With EAM (force field), we obtain for WPd2Pt in I4/mmm (+4.5% biaxial strain in the (001) plane, other dimensions held) a strain-induced change in total energy of 74.77 meV atom⁻¹ and an average in-plane stress (tensile positive) of 14.63 GPa.